Calculated properties

crystal & case & theory & remark & reaction barrier measured from the adsorbed reactant [eV] \\
\hline
reaction Ru(cyclo[CCHCHCHCHCH])(tmm)* → Ru(tmm)* + cyclo[CCHCHCHCHCH]* on Ru(0001) & tmm: trimethylenemethane & rev-vdW-DF2 & this method missed its lab check & 0.81 \\